Computed values

Task: estimate the vdW-DF-cx result for Cu4Y3Ge4 (Immm) (remark: doubtful: it includes the strain energy of another functional's geometry).
Answer: ΔH_f -0.70 eV per atom

Q: What does SevenNet-l3i5+D3(BJ) (machine-learned potential) give for SbICl6 (P-421m)?
A: The V/N is 33.3 Å^3/atom.

Task: estimate the MACE-MPA-0 (machine-learned potential) result for Al2RhIr2MnZr2 (P-4m2).
Answer: polycrystalline shear modulus in the Voigt-Reuss-Hill approximation 47.57 GPa, VRH-averaged elastic modulus E 130.6 GPa, C11 262.8 GPa, C12 95.67 GPa, C13 163.5 GPa and C33 175.6 GPa

Task: estimate the SevenNet-0 (machine-learned potential) result for Ga3Al2N3As2 (C2) (biaxial ε_∥ = -3%, (001) plane).
Answer: V/N 15.2 Å^3/atom

Q: What does DFT-PBEsol give for rambergite (MnS) (remark: not the ground state)?
A: The orbital magnetic moment of the most magnetic element is 0.003 μB.

Task: estimate the DFT-r2SCAN result for ordered In0.75Al0.25Sb0.375As0.625 (R3m) (1 GPa).
Answer: relative change in volume ΔV/V_0 -1.750 %

Task: estimate the DFT-PBEsol result for CdPb4S3Se2 (R3m).
Answer: V/N 25.5 Å^3/atom

Q: What does DFT-HSE06 give for ordered RbO4I0.5Br0.5 (I-4m2) (10 GPa)?
A: The relative change in volume ΔV/V_0 is -22.61 %.

Task: estimate the DFT-r2SCAN result for FeV10 (C2/m).
Answer: compression modulus 204 GPa

Q: What does DFT (LDA) give for CuFeS3 (R-3)?
A: The net spin moment is 0.00 μ_B/atom.

Task: estimate the SevenNet-0 (machine-learned potential) result for CuAu3Mn (C2/c) (remark: doubtful: it relaxed to a cell whose proportions differ from the given one's by over 8%).
Answer: compression modulus 105 GPa

Q: What does r2SCANh give for ordered Mg0.25Cd0.25Hg0.5Se (P3m1) (biaxial ε_∥ = -3%, (0001) plane)?
A: The theoretical E_g (direct) is 0.522 eV.

Q: What does OFR2 give for InZr2Hf (P4/mmm)?
A: The ΔH_f is -0.25 eV per atom.

Task: estimate the DFT-PBEsol result for AlZn7Ca2 (P-4m2).
Answer: V/N 18.2 Å^3/atom

Task: estimate the EAM (force field) result for Mo8W2Ta (C2/m).
Answer: polycrystalline shear modulus in the Voigt-Reuss-Hill approximation 123.8 GPa, VRH-averaged elastic modulus E 323.5 GPa, VRH Poisson's ratio 0.307, longitudinal sound velocity v_l (polycrystalline) 5.963 km/s, v_t (polycrystal) 3.146 km/s and θ_D^el 416.5 K

Task: estimate the DFT-PBEsol result for Cd4Y (Pmma).
Answer: ΔH_f -0.23 eV per atom